[LDA] orthorhombic potassium oxide (KO) in Cmce, -1.5% [100] uniaxial strain: conduction-band effective mass = 0.94 m_0